aqueous H2O2/HCl oxidation of the edge SiH2-Si bond on an H-terminated Si10 cage representing Si(100), concerted oxidation pathway, 3 extra explicit waters, 1 mol L⁻¹ pre-associated etchant / ωB97M-V/SMD//B3LYP-D4 (remark: this method missed its lab check; the change with temperature is unreliable) / activation free energy at 80 °C (largest rise from the reactants or any earlier minimum): 141.1 kJ mol⁻¹ / log10 of the Eyring rate constant per bond (s⁻¹) at 80 °C and 1 M preassociated etchant: -8.0
H3PO4-assisted hydrolysis of the Si–O bond in the SiO2 cluster model Si(OSiH3)2(OH)-OH in aqueous solution, 3 additional explicit H₂O, etchant at 1 mol L⁻¹, associative reaction path / ωB97M-V/SMD//B3LYP-D4 (remark: this method missed its lab check; the change with temperature is unreliable) / activation free energy at 80 °C (largest rise from the reactants or any earlier minimum): 92.4 kJ mol⁻¹ / log10 of the pseudo-first-order Eyring rate constant per bond in s⁻¹ at 80 °C and 1 mol/L etchant: -0.8 / activation free energy at 160 °C (largest rise from the reactants or any earlier minimum): 109.5 kJ mol⁻¹ / log10 of the pseudo-first-order Eyring rate constant per bond in s⁻¹ at 160 °C and 1 mol/L etchant: -0.3
cleavage of the Si–O bond in the cluster model Si(NH2)(OH)2–OSiH3 of silicon oxynitride by HF with H3PO4 in water, explicit solvation by 3 extra waters, 1 molar etchant in preassociated form, associative channel / ωB97M-V/SMD//B3LYP-D4 (remark: this method missed its lab check; the change with temperature is unreliable; probably overstates the barrier, as another protonated group would leave first) / free energy of activation ΔG_act (80 °C, max. rise from reactants or any prior minimum, even off-path): 59.3 kJ mol⁻¹ / log10 of the Eyring rate constant per bond (s⁻¹) at 80 °C and 1 M preassociated etchant: 4.1 / free energy of activation ΔG_act (160 °C, max. rise from reactants or any prior minimum, even off-path): 59.5 kJ mol⁻¹ / log10 of the Eyring rate constant per bond (s⁻¹) at 160 °C and 1 M preassociated etchant: 5.8
the aqueous cleavage of the Si-O bond of Si(OH)2F-OSi(OH)3 (a cluster model of SiO2) by H3PO4, 2 further explicit waters, etchant at 1 mol/L, associative path / ωB97M-V/SMD//B3LYP-D4 (remark: this method missed its lab check; the change with temperature is unreliable) / activation free energy at 80 °C (largest rise from the reactants or any earlier minimum): 61.0 kJ mol⁻¹ / log10 of the pseudo-first-order Eyring rate constant per bond in s⁻¹ at 80 °C and 1 mol/L etchant: 3.8 / activation free energy at 160 °C (largest rise from the reactants or any earlier minimum): 78.8 kJ mol⁻¹ / log10 of the pseudo-first-order Eyring rate constant per bond in s⁻¹ at 160 °C and 1 mol/L etchant: 3.5
H3PO4-assisted hydrolysis of the Si–O bond in the SiO2 cluster model SiF3-OSi(OH)F2 in aqueous solution, 3 additional explicit H₂O, etchant at 1 mol L⁻¹, associative reaction path / ωB97M-V/SMD//B3LYP-D4 (remark: this method missed its lab check; the change with temperature is unreliable; a lower path may exist) / free energy of activation ΔG_act (80 °C, max. rise from reactants or any prior minimum, even off-path): 51.2 kJ mol⁻¹ / log10 of the pseudo-first-order Eyring rate constant per bond in s⁻¹ at 80 °C and 1 mol/L etchant: 5.3 / free energy of activation ΔG_act (160 °C, max. rise from reactants or any prior minimum, even off-path): 66.8 kJ mol⁻¹ / log10 of the pseudo-first-order Eyring rate constant per bond in s⁻¹ at 160 °C and 1 mol/L etchant: 4.9
aqueous cleavage of the Si-Si bond of Si(OH)3-SiH2CH3 (a cluster model of carbon-doped silicon) by HF, 3 additional explicit H₂O, etchant at 1 mol L⁻¹, associative reaction path / ωB97M-V/SMD//B3LYP-D4 (remark: this method missed its lab check; the change with temperature is unreliable) / activation free energy at 80 °C (largest rise from the reactants or any earlier minimum): 112.8 kJ mol⁻¹ / log10 of the pseudo-first-order Eyring rate constant per bond in s⁻¹ at 80 °C and 1 mol/L etchant: -3.8
Si–Si bond rupture in aqueous medium with HF2⁻ as the etching species (silicon represented by the cluster Si(SiH3)(OH)2–SiH3), 6 additional explicit H₂O, etchant at 1 mol L⁻¹, associative reaction path / ωB97M-V/SMD//B3LYP-D4 (remark: this method missed its lab check; the change with temperature is unreliable) / activation free energy at 80 °C (largest rise from the reactants or any earlier minimum): 68.1 kJ mol⁻¹ / log10 of the pseudo-first-order Eyring rate constant per bond in s⁻¹ at 80 °C and 1 mol/L etchant: 2.8
Si–N bond cleavage in SiF3-NHCH3 (a cluster model of SiCN) by F⁻ in aqueous solution, 3 additional explicit H₂O, etchant at 1 mol L⁻¹, associative reaction path / ωB97M-V/SMD//B3LYP-D4 (remark: this method missed its lab check; the change with temperature is unreliable; ωB97M-V's Si-N barriers are far below those from measured etch rates) / activation free energy at 80 °C (largest rise from the reactants or any earlier minimum): 42.8 kJ mol⁻¹ / log10 of the pseudo-first-order Eyring rate constant per bond in s⁻¹ at 80 °C and 1 mol/L etchant: 6.5